Computed values

LDA predicts that Sb₇Te (#156) has a bulk modulus of 30 GPa.
r2SCAN predicts that Pt₈GeB₃ (#164) has a bulk modulus of 207 GPa.
r2SCAN gives Mn4Ni9Hg6 (P4/m) a bulk modulus of 126 GPa.
r2SCAN gives Sn₂CoZr₃Y₃ (#189) a bulk modulus of 78 GPa.
r²SCAN+rVV10 gives KNbW6S14 (P-6) a bulk modulus of 37 GPa.
r2SCAN predicts that Ta₂Hf₂Y₃LaN₁₀ (#1) has a bulk modulus of 149 GPa.
r2SCAN predicts that orthorhombic Ru₂Ge₃ has a bulk modulus of 185 GPa.
r2SCAN predicts that Mo₆Sc₂BiLiO₂₄ (#4) has a bulk modulus of 18 GPa.
r²SCAN+rVV10 gives YPbIO₆ (#163) a bulk modulus of 90 GPa.
r²SCAN+rVV10 gives PtLi₂Sb (#216) a bulk modulus of 92 GPa.
r²SCAN+rVV10 predicts that SnNb₃CsSb₄ (#191) has a bulk modulus of 34 GPa.
r2SCAN gives Ta₃Tl₂HS₆ (#193) a bulk modulus of 55 GPa.
r2SCAN gives AlCaB₃O₇ (#67) a bulk modulus of 198 GPa.
r²SCAN+U predicts that W₈HgCu₇O₃₂ (#5) has a bulk modulus of 140 GPa.
r2SCAN gives Nb₃S₄ (#176) a bulk modulus of 94 GPa.
r2SCAN gives Rh₄Co₃Ge (#139) a bulk modulus of 218 GPa.